Computed values

crystal & functional & remark & ΔE_diss(0 K) [eV] \\
\hline
the gas-phase dissociation TaO2Br⁻ → TaOBr + O⁻ & ωB97M-V//ωB97X-D3(BJ) & not checked against measurements; a ground state's spin is unsure & 8.23 \\